| crystal | space group | case | experiment | theory | remark | result |
|---|---|---|---|---|---|---|
| Zr3Ni2Si4 | C2/m, #12 | neutral vacancy on the Zr sublattice (12-fold site), simulation box of 27 atoms | - | rMS-RPBEl | - | N(E) within ~0.4 eV of E_F 0.478 states/eV per atom |
| ordered In0.5Ga0.5P | P3m1, #156 | (11-20) face, film thickness 4.0 Å | bulk In0.5Ga0.5P (alloy, F-43m): band gap 1.98 eV | HSE06@PBE | - | theoretical minimum direct band gap 2.705 eV |
| ordered Si0.5Ge0.5 | Pmm2, #25 | - | Si0.5Ge0.5 (alloy, amorphous): optical gap 1.43 eV (film, hydrogenated a-Si,Ge:H, about 50 at.% Ge, magnetron sputtered, Tauc plot) | HSE | - | theoretical widest DOS gap near the Fermi level E_F 1.032 eV; theoretical gap between the highest occupied and lowest unoccupied levels 1.032 eV |
| Rh5In7 | I4mm, #107 | neutral vacancy on the In sublattice (site 2 of 3), Rh-rich limit, 36-atom supercell | - | HSE | doubtful: it includes the strain energy of another functional's geometry | formation enthalpy 1.60 eV |
| hcp aluminum | - | (10-11) face, film thickness 15.3 Å | Al (fcc, Fm-3m): mean surface energy 1.169 J/m² (polycrystal, ultrasonic measurement) | HSE | doubtful: it includes the strain energy of another functional's geometry | surface energy per unit area 0.88 J/m^2 |
| SrPt2CuSi2 | - | film with its surfaces parallel to the (10-10) planes, roughly 11 angstroms thick, using the ordered phase's crystallographic axes, outermost platinum atoms replaced by cobalt | - | HSE12 | doubtful | E_vac − E_F 4.31 eV |
| PdAl2 | Fm-3m, #225 | (110) face, film thickness 18.7 Å | - | rMGGAC | - | E_vac − E_F 4.40 eV |
| Y2Sc3SiTe5 | C2/m, #12 | - | - | rev-vdW-DF2 | - | N(E) within ~0.4 eV of E_F 0.300 states/eV per atom |